First-principles data

low-density amorphous structure of InGaZnO4 at 4.75 grams per cubic centimetre, Ga atom (bonded to 4 O at 1.82 to 2.02 Å), quenched structure 2, no defects by r2SCAN with semicore states (remark: such values missed their lab check; a learned potential made the glass) -> ⁷¹Ga quadrupole coupling C_Q (eQV_zz/h) 29.7 MHz